Simulation summary

- Ca3Mg4Pt4 in Immm: r²SCAN lightness in the CIE L*a*b* color space 80, color coordinate a* 0.00, CIELAB b* (+ yellow, − blue) 8, colour coordinate C* (CIELAB) 8
- Y₆Pd₅Sn in Cmmm: r²SCAN lightness in the CIE L*a*b* color space 71, color coordinate a* 1, CIELAB b* (+ yellow, − blue) 15, colour coordinate C* (CIELAB) 15
- C15 LaRh₂: r²SCAN lightness in the CIE L*a*b* color space 81, color coordinate a* 5, CIELAB b* (+ yellow, − blue) 6, colour coordinate C* (CIELAB) 8
- Co₃Ir₂ in R3̄m: r²SCAN lightness in the CIE L*a*b* color space 85, color coordinate a* 2, CIELAB b* (+ yellow, − blue) 3, colour coordinate C* (CIELAB) 4
- PrRhIn5 in P4/mmm: r²SCAN lightness in the CIE L*a*b* color space 82, color coordinate a* -3, CIELAB b* (+ yellow, − blue) 2, colour coordinate C* (CIELAB) 4
- ScPt₂Ga in I4/mmm: r²SCAN lightness in the CIE L*a*b* color space 82, color coordinate a* -2, CIELAB b* (+ yellow, − blue) 5, colour coordinate C* (CIELAB) 5
- SrPdCu4 in F-43m: r²SCAN lightness in the CIE L*a*b* color space 80, color coordinate a* 3, CIELAB b* (+ yellow, − blue) 3, colour coordinate C* (CIELAB) 4
- Rh2Se in Cmcm: r²SCAN+rVV10 lightness in the CIE L*a*b* color space 80, color coordinate a* 1, CIELAB b* (+ yellow, − blue) -3, colour coordinate C* (CIELAB) 4
- Zr₄C₂SbTe in P6̄m2: r²SCAN lightness in the CIE L*a*b* color space 73, color coordinate a* 6, CIELAB b* (+ yellow, − blue) 7, colour coordinate C* (CIELAB) 9
- YScCu₂ in P4/mmm: r²SCAN lightness in the CIE L*a*b* color space 70, color coordinate a* 3, CIELAB b* (+ yellow, − blue) 10, colour coordinate C* (CIELAB) 11
- BaAg₂SbTe₄ in I222: r²SCAN+rVV10 lightness in the CIE L*a*b* color space 64, color coordinate a* 6, CIELAB b* (+ yellow, − blue) -2, colour coordinate C* (CIELAB) 6
- HfTiMoNi in F4̄3m: r²SCAN lightness in the CIE L*a*b* color space 79, color coordinate a* 5, CIELAB b* (+ yellow, − blue) 3, colour coordinate C* (CIELAB) 6
- NbNiAuZn in P4mm: r²SCAN lightness in the CIE L*a*b* color space 78, color coordinate a* 2, CIELAB b* (+ yellow, − blue) 10, colour coordinate C* (CIELAB) 11
- Ba₄SrAl₆ in P6̄m2: r²SCAN lightness in the CIE L*a*b* color space 75, color coordinate a* 2, CIELAB b* (+ yellow, − blue) 2, colour coordinate C* (CIELAB) 3
- Zr₄NiRu in I422: r²SCAN lightness in the CIE L*a*b* color space 80, color coordinate a* 0.00, CIELAB b* (+ yellow, − blue) 2, colour coordinate C* (CIELAB) 2
- Sr₂AuZn₂ in C2/m: r²SCAN lightness in the CIE L*a*b* color space 83, color coordinate a* 3, CIELAB b* (+ yellow, − blue) 5, colour coordinate C* (CIELAB) 6